Simulation summary

MgAs2Se4 (C2/m) was studied in r²SCAN, where its first-neighbor distance r(As–Se) equals 2.61 Å and its first-neighbor distance r(Mg–Se) equals 2.70 Å.

Within r2SCAN+rVV10, C10H6Cu2N4 (C2/c) is found to have a hydrostatic pressure coefficient of the energy gap of -42.8 meV/GPa, a computed band gap volume deformation potential of 0.56 eV, a computed direct band gap deformation potential ∂Eg,dir/∂ln V of -0.12 eV and a bulk modulus −V(∂P/∂V) of 13.1 GPa.

Cr5Pt3 (Cmmm) was studied in r²SCAN, where its unscreened intraband plasma energy equals 4.11 eV, its lowest of the three principal unscreened plasma energies equals 4.02 eV, its energy of the lowest plasmon mode equals 11.47 eV, its opaque-surface solar absorptance α_sol equals 41 %, its VLT (10 nm film) equals 17 % and its width of the energy range where the principal components of Re ε differ in sign equals 0.00 eV.

Within r²SCAN, Mg2Au3Sn (P4/mmm) is found to have an average QTAIM atomic volume of Mg of 5.8 Å³, an average QTAIM atomic volume of Au of 26.9 Å³ and an average QTAIM atomic volume of Sn of 20.8 Å³.